Simulation summary

At the r2SCAN+rVV10 level, monoclinic PtAsTe4 in C2/m, monoclinic shows a bulk modulus of 56 GPa.